Calculated properties

low-density a-InGaZnO<sub>4</sub> (ρ = 5.53 g/cm³), O atom (bonded to 1 In and 2 Ga at 1.85 to 2.19 Å), non-defective cell, melt-quench realization 1 / r²SCAN (remark: such values missed their lab check; a learned potential made the glass) / quadrupole coupling C_Q of ¹⁷O 6.93 MHz / field-gradient asymmetry η 0.23